{"compound": "orthorhombic Zr3NbTi2Ge4", "space_group": "Amm2", "system": "ε_biax = +0.8% in the (100) plane", "method": "PBEsol+DMFT", "largest lasting moment of a d shell in the paramagnet [μB]": 0.285, "largest instantaneous moment of a d shell [μB]": 1.748, "mass enhancement of the quasiparticles": 1.150}